Computed values

[DFT-r2SCAN] tetragonal Nb₂MoO₆ (P4₂/mnm): calculated density = 5.96 g/cm³, E_hull (compound itself excluded from the hull) = 46 meV per atom, cohesion energy = 6.50 eV/atom
[DFT-r2SCAN] orthorhombic MoSi₃ (Fddd): total magnetic moment per atom = 0.00 μB per atom